Calculated properties

Calculations on NbRhAu (space group I4mm) with revTPSS yield a mean density of states in a window of roughly ±0.2 eV centred on EF of 0.657 states/eV per atom and an average Fermi velocity of 3.360 10⁵ m/s.